Compound & Space group & Method & Remark & ΔE_mix vs. R-3 Ga2O3 and R-3 Sc2O3 [meV per atom] \\
\hline
ScGaO3 & R-3, No. 148 & r²SCAN & doubtful: it includes the strain energy of another functional's geometry & -1.894 \\